DFT results

amorphous Ta2O5 surface bearing 4.7 OH groups per nm², reaction [C5H7O2]* + Ru(EtCp)2 → EtCp* + [C5H7O2]Ru(EtCp)* (Ru(EtCp)2 = bis(ethylcyclopentadienyl)ruthenium) at a full inhibitor layer of acetylacetone (enol) (bound by Hacac + OH* → C5H7O2* + H2O; 3.1 per nm²), less one molecule per cell,, lateral cell area: 1.27 nm² by rev-vdW-DF2//r2SCAN+rVV10 (remark: not checked against measurements; a lower path may exist; from a constrained structure, not a true saddle; one patch of a glass that a learned potential made; the constraint may raise the top; the slab has a lower form) → apparent activation energy relative to the separated reactants 3.35 eV, activation barrier relative to the adsorbed state 4.32 eV
Re (space group P63/mmc), W migration by the vacancy mechanism, on Re's site, paired with a vacancy of Re by r2SCAN (remark: not checked against measurements) → barrier to long-range 3D migration 1.67 eV, maximum saddle-point energy of the dopant-moving jumps, with the lowest dopant–vacancy pair as zero 1.01 eV, Eb(solute–vacancy), with Eb > 0 for attraction 0.11 eV